First-principles data

According to r²SCAN+rVV10, Mg substituting for Al at the coincidence interface of Al-terminated θ-CuAl2(001) with two sheets of graphene (most stable site, solute coverage 1 atom/1.08 nm², coincidence of 3:20 surface cells, twist angle 15°, in-plane strain in graphene of 3.5% and -0.4%) (remark: an idealized interface, with no sites tried inside the graphene) has a nearest Cu neighbour distance from the Mg solute of 2.65 Å, a nearest Al neighbour distance from the Mg solute of 2.82 Å, a nearest C neighbour distance from the Mg solute of 3.10 Å, a net atomic charge of the Mg solute (Bader) of 1.51 e and a V_Vor(Mg solute) of 21.6 Å^3.